We ran r2SCAN+rVV10 on the reaction Zn-O + NH3 → Zn-NH2 + H-O of one molecule with one Zn-O bond in a-InGaZnO4 (at one 1.95 Å bond picked for a low transition state and for a low product, with the attacked Zn bonded to 4 O, and the leaving O to 2 Zn, 1 Ga and 1 In at angles of 90°, 104° and 157° to the bond, at the transition state) (remark: a learned potential made the glass; other bonds change too; the attacked bond doesn't fully break; a higher saddle may lie on the way) and found that its distance between the attacked Zn and the leaving O is 2.13 Å, its distance from the molecule-derived N to the attacked Zn site is 2.19 Å, its d(N_molecule–H_transferred) is 2.07 Å and its distance between the leaving-group oxygen and the transferring hydrogen is 0.98 Å.
We ran r2SCAN meta-GGA on wurtzite AlN with Ca on 16.7% of the cation sites and Hf on 16.7% of the cation sites ((0001) film at +2% biaxial strain, one quasi-random Al32Ca8Hf8N48 cell, uniform polarization reversal through the layered hexagonal structure) (remark: the same calculation in r2SCAN+rVV10 missed its lab check; real films switch at far lower fields) and found that its intrinsic switching field from the maximum slope of the energy path, forward is 21.2 MV/cm and its intrinsic coercive field from the maximum slope of the switching path, backward is 21.4 MV/cm.
We ran r2SCAN+rVV10 on initially bare 4H-SiC(11-20), after adsorbing 11.2 HF per nm² (1.07 nm² cell) (remark: a rebuilt layer, which a real surface needn't reach) and found that its mean Bader charge before modification of surface Si bonded to 1 F of the added atoms is 2.77 e, its mean Bader charge of surface Si bonded to 1 added F, after modification is 3.05 e, its avg. Si-C back bond length, surface before modification, intact bonds, surface Si with 1 added F is 1.805 Å and its mean bond distance from surface Si carrying 1 added F to its back-bonded C neighbours, intact bonds, after modification is 1.857 Å.
We ran r2SCAN+rVV10 on a single Pt adatom on Ta(110) with both in-plane lattice constants reduced by 1.5% and found that its minimum adatom–Ta distance at the TS of the lowest-barrier hop is 2.48 Å, its zTS − z_top(clean) for the lowest-barrier hop is 1.92 Å, its Bader charge in the transition state (TS) of the easiest hop is -1.02 e and its size of the adatom's Hirshfeld spin moment at the activated state of the easiest hop is 0.00 μ_B.
When an ordered monolayer of the thiol C6H6S (R-SH → RS* + H*, R = phenyl, H* on a surface anion) on bare tetragonal SrTiO3(001), TiO2-ended is calculated with optB88-vdW on rev-vdW-DF2 geometries (remark: this kind of calculation missed its lab check; at one density or more, not every molecule is bonded to the surface; at one density or more, protons moved, so the layer isn't quite the equation's product), the SAM packing density with the lowest energy per adsorbate (2.2 vs 3.3 vs 4.95) is 2.20 molecules/nm².
We ran r2SCAN meta-GGA on Mg on Ga's site next to Si on Ga's site in β-Ga2O3 [C2/m] (charge 0, at a 6-fold site of Ga and a 4-fold site of Ga, C1 symmetry, local vibrational mode: the highest of 4, mainly a stretch of O-Si) and found that its fractional contribution to the kinetic energy of the mode from one oxygen atom located 1.63 Å from the defect silicon is 0.52, its proportion of the vibrational mode's kinetic energy localised on the silicon of the defect is 0.39 and its fractional contribution to the kinetic energy of the mode from one oxygen atom located 1.65 Å from the defect silicon is 0.05.
When SrO:Be (rock salt, 4 Be_Sr in 16 f.u.) (one quasi-random cell, stress-free, space group P1, pseudocubic axes a ≤ b ≤ c) is calculated with r2SCAN+rVV10 (remark: this method missed its lab check), the soft-mode frequency along the a axis is 243 cm-1, the soft-mode wavenumber along b is 205 cm-1, the soft-mode frequency (E ∥ c) is 175 cm-1, the Δε_soft/ε_ion along a is 0.11, the soft-mode share of the b-axis lattice permittivity is 0.08 and the fraction of the c-axis ionic permittivity due to the soft mode is 0.11.
We ran ωB97M-V/SMD//B3LYP-D4 with no outer waters on the aqueous conversion of [La(C2HO4)(H2O)7]²⁺ (capped square antiprismatic, singlet, ligand bound by 2 carboxyl O, protonated at carboxyl O) to [La(C2HO4)(H2O)8]²⁺ (capped square antiprismatic, singlet, ligand bound by 1 carboxyl O, protonated at carboxyl O) (balanced by liquid water; ligand, in any protonation state: oxalate) (remark: not checked against measurements) and found that its standard Gibbs energy change at 25 °C is 9.5 kJ mol⁻¹.